Computed values

HSE run on O vacancy in monoclinic HfO₂(010) stack with TiN(001) electrodes and 7.5 extra O per nm², in the m-HfO₂ dielectric, 9.7 Å from the terminating plane of the electrode at interface 2, first shell of 4 Hf, density per area 9.4×10¹³ cm⁻² (remark: one site in one model; another charge is nearly as low) finished: charge state of the defect when the electrode sets the Fermi level = 1 e, number of electrons transferred from the defect to the electrode (Bader) = 0.38, shortest distance across the vacancy, Hf-Hf = 3.54 Å
HSE run on hydrogen on the oxygen site in an amorphous HfO₂/amorphous SiO₂ stack between TiN(001) electrodes with 1.7 excess oxygen atoms per nm², 10.9 Å from the electrode's outer plane at interface 1 (with the amorphous HfO2) and 1.3 Å from the boundary between the oxides, in the amorphous HfO2, at a site bonded to 3 Hf, 8.6×10¹³ per cm² (remark: one site in one model) finished: charge state of the defect when the electrode sets the Fermi level = -1 e, nearest-neighbor distance of the H atom, to Hf = 1.870 Å